bare Co(0001), Mo atom (bonded to 6 C, and to 2 Co of the surface) of intact adsorbed Mo(CO)6, coverage 1.19 per nm² by PBEsol ΔSCF on r2SCAN+rVV10 geometries (remark: not checked against measurements; at best metastable, as a reacted form is lower; less sure for a transition metal in a compound) → Mo 3d5/2 binding energy plus the adsorbate-free surface's work function minus the 3d5/2 binding energy of Mo bonded to 6 C in gaseous molybdenum hexacarbonyl -1.85 eV